Computed values

GLLB-SC gives the (10-10) surface plane of wurtzite CdS (10.7 Å thick layer) a theoretical smallest direct gap of 2.863 eV. Experiment gives bulk CdS (P63mc) a band gap of 2.4 eV (295 K).
PBEsol gives the (0 1 0) surface plane of orthorhombic Ge₂N₂O (Cmc2₁, No. 36) (5.8 Å thick layer) a theoretical smallest direct gap of 1.528 eV.